Computed values

We ran HSE06 on ordered KRhSe<sub>0.5</sub>S<sub>1.5</sub> (Cm, No. 8) and found that its bulk modulus B<sub>0</sub> is 69 GPa.
When Au<sub>5</sub>Cu<sub>2</sub>Ni<sub>2</sub> (Imm2, No. 44) is calculated with SevenNet-0 (machine-learned potential), the bulk modulus B<sub>0</sub> is 153 GPa.
We ran PBEsol on Rh<sub>2</sub>YZn<sub>4</sub> (P4<sub>2</sub>/mnm, No. 136) and found that its bulk modulus B<sub>0</sub> is 124 GPa.
When BaIrO<sub>5</sub> (P-1, No. 2) is calculated with PBEsol, the bulk modulus B<sub>0</sub> is 59 GPa.
When Sc2AsPS8 (P1) is calculated with PET-OMAD-S+D3(BJ) (machine-learned potential), the bulk modulus B<sub>0</sub> is 31 GPa.
We ran HSE06 on Au<sub>3</sub>LaPt (Imm2, No. 44) and found that its bulk modulus B<sub>0</sub> is 111 GPa.
When Al<sub>2</sub>Co<sub>16</sub>Nb<sub>5</sub>Ti (Fmmm, No. 69) is calculated with SevenNet-0 (machine-learned potential), the bulk modulus B<sub>0</sub> is 197 GPa.
When GaIrRhZn (F-43m, No. 216) is calculated with PET-OMat-S (machine-learned potential), the bulk modulus B<sub>0</sub> is 196 GPa.
When IrRuS<sub>4</sub> (P2<sub>1</sub>/c, No. 14) is calculated with MACE-MPA-0 (machine-learned potential), the bulk modulus B<sub>0</sub> is 210 GPa.
We ran PBEsol on Cl<sub>6</sub>CsHgTl (P312, No. 149) and found that its bulk modulus B<sub>0</sub> is 15 GPa.
We ran SevenNet-l3i5 (machine-learned potential) on GeRu<sub>5</sub>Ti<sub>4</sub> (P4/mmm, No. 123) and found that its bulk modulus B<sub>0</sub> is 255 GPa.
When Hf<sub>2</sub>Si<sub>3</sub>Zr<sub>4</sub> (Amm2, No. 38) is calculated with PET-MAD-S 1.6 (machine-learned potential), the bulk modulus B<sub>0</sub> is 118 GPa.
We ran EAM (force field) on Au<sub>6</sub>MgPd (Fmmm, No. 69) and found that its bulk modulus B<sub>0</sub> is 149 GPa.
We ran SevenNet-0 (machine-learned potential) on BaGeLi<sub>2</sub>O<sub>4</sub> (I-42m, No. 121) and found that its bulk modulus B<sub>0</sub> is 72 GPa.
We ran SevenNet-l3i5 (machine-learned potential) on CdCu<sub>2</sub>In<sub>2</sub>Se<sub>5</sub> (Cm, No. 8) and found that its bulk modulus B<sub>0</sub> is 52 GPa.
We ran MACE-MPA-0 (machine-learned potential) on Hf2ZrFe6Al3 (Immm) and found that its bulk modulus B<sub>0</sub> is 152 GPa.
We ran PET-OMat-S (machine-learned potential) on As<sub>2</sub>Ba<sub>2</sub>Pt (C2/m, No. 12) and found that its bulk modulus B<sub>0</sub> is 47 GPa.
When CrMn2Ni5 (I4/mmm) is calculated with MEAM (force field), the bulk modulus B<sub>0</sub> is 176 GPa.
When Fe<sub>5</sub>Pd<sub>2</sub>Pt<sub>3</sub> (P4/mmm, No. 123) is calculated with MACE-MPA-0 (machine-learned potential), the bulk modulus B<sub>0</sub> is 185 GPa.
We ran MACE-MPA-0 (machine-learned potential) on CoPdSi<sub>4</sub> (R-3m, No. 166) and found that its bulk modulus B<sub>0</sub> is 171 GPa.
We ran PBEsol on AgSnTe<sub>3</sub>Y (P2<sub>1</sub>/m, No. 11) and found that its bulk modulus B<sub>0</sub> is 44 GPa.
We ran LDA on Cu2CdSiS4 (I-42m) and found that its bulk modulus B<sub>0</sub> is 92 GPa.
We ran SevenNet-0 (machine-learned potential) on Al<sub>4</sub>CuIrNi<sub>2</sub> (Pmm2, No. 25) (remark: doubtful: it relaxed to a cell whose proportions differ from the given one's by over 8%) and found that its bulk modulus B<sub>0</sub> is 155 GPa.
We ran MACE-MPA-0 (machine-learned potential) on Ag<sub>5</sub>MgSr (I-4m2, No. 119) and found that its bulk modulus B<sub>0</sub> is 52 GPa.
We ran rVV10 on BiBr<sub>3</sub> (R-3, No. 148) and found that its bulk modulus B<sub>0</sub> is 13 GPa.
When LiFeCl4 (I-4) is calculated with PET-OMat-S (machine-learned potential) (remark: doubtful: it relaxed to a cell whose proportions differ from the given one's by over 8%), the bulk modulus B<sub>0</sub> is 4 GPa.
When RuFeAl2 (Fm-3m) is calculated with PBEsol, the bulk modulus B<sub>0</sub> is 198 GPa.
When AlNi<sub>4</sub>V (C2/m, No. 12) is calculated with PET-OMat-S (machine-learned potential), the bulk modulus B<sub>0</sub> is 185 GPa.
We ran MACE-MPA-0 (machine-learned potential) on Co<sub>2</sub>Fe<sub>3</sub>NiPt<sub>4</sub> (Pmm2, No. 25) and found that its bulk modulus B<sub>0</sub> is 207 GPa.
When Co<sub>5</sub>IrRh<sub>2</sub> (I4/mmm, No. 139) is calculated with MACE-MPA-0 (machine-learned potential), the bulk modulus B<sub>0</sub> is 228 GPa.
When NOSb (Cc, No. 9) is calculated with MACE-MPA-0 (machine-learned potential), the bulk modulus B<sub>0</sub> is 30 GPa.
When BaLu<sub>2</sub>O<sub>4</sub> (Fd-3m, No. 227) is calculated with PBEsol, the bulk modulus B<sub>0</sub> is 119 GPa.